Calculated properties

## monoclinic HfZr5Al6 intermetallic (C2/m, monoclinic), intermediate defect pair
r²SCAN results
d_min(Hf–Hf): 4.134 Å